Simulation summary

free-standing (111) slab of monoclinic (P21/c) ZrO₂ with 5 cation layers, with 4 H2O taken up on each face per 49 Å² cell by PBEsol on r2SCAN+rVV10 geometries (remark: the same calculation in r2SCAN+rVV10 missed its lab check) → surface energy σ (mean of both faces, relative to the crystal and free H2O at 0 K) -0.2 J/m², ΔE per adsorbed H₂O with respect to the clean film (negative when adsorption is favored) -1.166 eV